We ran optB88-vdW//r2SCAN+rVV10 on the reaction SiMe3(NEt2) → SiMe3* + NEt2* (with one of the surface's OH pulled off it and onto the Si, so that the unit has no bond to the surface; SiMe3(NEt2) = (diethylamino)trimethylsilane) on a-HfO<sub>2</sub> slab with 6.7 surface OH per nm² (surface cell area 1.19 nm²) (remark: r2SCAN+rVV10 missed its lab check on barriers; one patch of a glass that a learned potential made) and found that its activation barrier (from the adsorbed state) is 1.66 eV and its transition-state energy (relative to the separated reactants) is 0.47 eV.